First-principles data

Crystal  Space group  Method  Result
Hf6CrAs2  P-62m  r2SCAN meta-GGA  calculated VBM–CBM gap 0.0 eV
Ba2PtAu2  C2/m  r2SCAN meta-GGA  density of states at the Fermi level 0.39 per eV per atom
Ca4RuN4  P-1  r2SCAN meta-GGA  energy above the convex hull 95 meV/atom; energy of cohesion 4.53 eV atom⁻¹; crystal density 3.86 g cm⁻³
CaNi2GeAs  I4mm  r2SCAN meta-GGA  Ca 3d partial density of states at the Fermi level per eV per Ca atom 0.37; Ni 3d partial density of states at the Fermi level per eV per Ni atom 0.80; Ge 4s partial density of states at the Fermi level per eV per Ge atom 0.042; Ge 4p partial density of states at the Fermi level per eV per Ge atom 0.39; As 4s partial density of states at the Fermi level per eV per As atom 0.038; As 4p partial density of states at the Fermi level per eV per As atom 0.40
Sc3Ag4Ge2Si2  Immm  r2SCAN meta-GGA  electric field gradient V_zz at Si 2.66 ×10²¹ V/m²; EFG asymmetry (Si) 0.56
C24H28O11S2  C2  r²SCAN+SOC  electronic band gap at the r2SCAN+SOC level 4.28 eV
KIn(CO3)2  R-3  r2SCAN meta-GGA  density-of-states mass of conduction electrons 2.0 mₑ; CB effective density of states at room temperature 7.2e+19 cm⁻³; energy offset of the second conduction band from the first 1.57 eV; effective mass of holes 5.6 mₑ; valence band DOS mass 15 mₑ; effective valence band density of states (300 K) 1.4e+21 cm⁻³
Ag2Ga12Te19  P1  r²SCAN+rVV10  centroid of the occupied Te 5s PDOS (E_VBM = 0) -11.03 eV; n(Te 5p) per atom summed over filled states 4.2; centroid of the occupied Te 5p PDOS (E_VBM = 0) -2.63 eV